compound  theory  remark  result
cubic KCl(100) on cubic GaAs(110)  r2SCAN+rVV10  -  work of separation 0.213 J/m²; shortest distance across 2.43 Å; interface dipole -0.991 eV
CdTe(001) covered by Ti5Ge3  r2SCAN  -  interface energy 0.692 J/m²
SnS on MoSSe  r2SCAN+rVV10  -  binding energy 19.4 meV/Å²; spacing 3.41 Å; interface dipole -0.0603 eV
bilayer with BN on top of HfS3  r2SCAN+rVV10  -  binding energy 16.4 meV/Å²; spacing 3.40 Å; interface dipole -0.0832 eV
P6/mmm TiB2(0001) on P63mc CdS(0001)B, fit 4  r2SCAN+rVV10 with HSE06 band edges  this method failed a lab check: a barrier's change between two metals on one substrate  electron barrier 0.190 eV; hole barrier 2.00 eV
3C-Ag(111) on monoclinic ScAl3N4(010) [wurtzite (11-20)]  r2SCAN+rVV10  -  shortest distance across 2.25 Å; interface dipole 0.961 eV
AlB2-type thorium disilicide  r2SCAN  -  bulk modulus 114 GPa
rhombohedral Bi2Te3(0001) on tetragonal Bi2O2Se(101)  r2SCAN+rVV10  -  work of separation 0.315 J/m²; shortest distance across 3.31 Å; interface dipole 0.174 eV
rhombohedral LiPb(10-11) on orthorhombic Ta3I7(001)  r2SCAN+rVV10  this method failed a lab check: work of separation  work of separation 0.512 J/m²
orthorhombic CdP2(100) on rhombohedral KLuS2(10-14)  r2SCAN+rVV10  -  work of separation 0.488 J/m²; shortest distance across 2.57 Å; interface dipole 0.706 eV
Ir(001) on Zr-ended SrZrO3(010) (orthorhombic perovskite structure)  r2SCAN+rVV10  this method failed a lab check: a work of adhesion's change between two substrates  work of separation 1.75 J/m²; work of adhesion (at most twice the metal's surface energy) 1.75 J/m²; contact angle 120 degrees
InAlAs (In fraction 0.75)/InAsSb (Sb fraction 0.125) (substrate: In0.875Al0.125As(001))  HSE06 + spin-orbit coupling  -  electron barrier from the first layer into the second -0.319 eV; hole barrier from the first layer into the second -0.309 eV; theoretical first layer's gap 0.766 eV; theoretical second layer's gap 0.138 eV
rhombohedral Ge4As2Te7(0001) on cubic InP(111)A, coincidence cell 2  r2SCAN+rVV10  -  work of separation 0.445 J/m²; shortest distance across 3.11 Å; interface dipole -0.195 eV
hexagonal ScB2(11-20) on monoclinic TaAs2(20-1)  r2SCAN+rVV10  -  work of separation 2.45 J/m²; shortest distance across 2.05 Å; contact potential -1.33 eV
palmierite-type Sr3V2O8(01-12)/cubic Mg2Si(110) heterostructure  r2SCAN+rVV10 with HSE06 band edges  -  valence offset (film less substrate) -4.57 eV; conduction offset (film less substrate) 0.129 eV
cubic CsPbF3(110) on cubic BaSnO3(110)  r2SCAN+rVV10  -  work of separation 1.24 J/m²; shortest distance across 2.06 Å; interface dipole -0.868 eV